Calculated properties

Compound & Symmetry & Functional & Largest sphere-integrated Mn moment magnitude [μ_B] \\
\hline
MgMnF4 & Cmmm & HSE & 4.28 \\